Simulation summary

- monoclinic ZrO2 (P21/c), Ti on Zr's site, charge -2, spin 1, about C1 symmetry, nucleus: Zr with 7 O at 1.98 to 2.32 Å, 3.93 Å from the atom with the most spin: HSE06 (remark: not checked against measurements) quadrupole coupling eQVzz/h of ⁹¹Zr -33.4 MHz, field-gradient asymmetry η 0.58
- HfZrO4 (Pc), Al on Hf's site next to a vacancy of O, polar orthorhombic phase, Hf and Zr in alternate (001) planes, charge +2, spin 1/2, on the O site with 2 Hf and 2 Zr at a mean 2.19 Å, about C1 symmetry, nucleus: Zr with 7 O at 2.01 to 2.36 Å, 2.36 Å from the atom with the most spin: r2SCAN on HSE06 geometries quadrupole coupling eQVzz/h of ⁹¹Zr -44.4 MHz, net spin on the atom (in its Voronoi cell) -0.006 electrons